GAM run on ordered NbAl0.5Ga0.5 [I-4m2], (1+1) SL (remark: doubtful: it includes the strain energy of another functional's geometry) finished: ΔEf = -0.34 eV per atom
r2SCAN run on NiAgIn4 [P4/mbm], (2+2) SL finished: ΔEf = -0.07 eV per atom
PET-OMAD-S (machine-learned potential) run on L12 TiPt3 finished: ΔEf = -0.88 eV per atom
OFR2 run on Ti4Sn2CP [P-3m1], 1 + 1 superlattice (remark: doubtful: it includes the strain energy of another functional's geometry) finished: ΔEf = -0.78 eV per atom
PBEsol run on LuSe2 [P4/nmm] finished: ΔEf = -1.49 eV per atom
RPA@r²SCAN run on LiTaFeSn [F-43m] finished: ΔEf = -0.24 eV per atom
PBEsol run on Mg4Y6AlZn [P2/m], (1+1) SL finished: ΔEf = -0.19 eV per atom
PBEsol run on BaPtInGe2 [I4mm] finished: ΔEf = -0.64 eV per atom
LDA run on Nb2Se3 [P21/m] (remark: doubtful: it includes the strain energy of another functional's geometry) finished: ΔEf = -0.91 eV per atom
BEEF-vdW run on Zn2SiGeP4 [Pc], (2+2) SL (remark: doubtful: it includes the strain energy of another functional's geometry) finished: ΔEf = -0.16 eV per atom
r²SCAN+D3(BJ) run on HfTiI5Br [Cm], (1+1) SL (remark: doubtful: it includes the strain energy of another functional's geometry) finished: ΔEf = -1.36 eV per atom
HSE06 run on NbAsP [Cm] finished: ΔEf = -0.74 eV per atom
SevenNet-0 (machine-learned potential) run on Ni3HgAlGa [Pmmm], (2+2) SL finished: ΔEf = -0.33 eV per atom
SevenNet-0 (machine-learned potential) run on ZnInAsS [R3m] finished: ΔEf = -0.42 eV per atom
PET-OMAD-S+D3(BJ) (machine-learned potential) run on CsKBa2Sb2 [P-3m1], (1+1) SL finished: ΔEf = -0.86 eV per atom
PET-OMat-S (machine-learned potential) run on Ta2Nb2Mn3Fe [Pmm2], (4+4) SL finished: ΔEf = -0.18 eV per atom
SevenNet-l3i5 (machine-learned potential) run on FePtNiCu [I-4m2] finished: ΔEf = -0.15 eV per atom
vdW-DF2 run on delafossite CuGaO2 [R-3m] (remark: doubtful: it includes the strain energy of another functional's geometry) finished: ΔEf = -1.47 eV per atom
r2SCAN run on PdAu2Se [Cmcm] finished: ΔEf = 0.00 eV per atom
PBEsol run on rock salt MnSe (remark: not the ground state) finished: ΔEf = -0.24 eV per atom; vs measured: formation enthalpy -155.6 kJ/mol (cubic, 298 K)
MACE-MPA-0 (machine-learned potential) run on Ag2In2SeSTe2 [R3m], (1+1) SL finished: ΔEf = -0.28 eV per atom
PBEsol run on ordered Ba0.5Sr0.5S3 [Pc], (2+2) SL finished: ΔEf = -1.10 eV per atom
HSE06 run on Mg2SiAl2 [P2/m] finished: ΔEf = 0.09 eV per atom
r2SCAN run on ScPtPdCd [I-4m2] finished: ΔEf = -0.86 eV per atom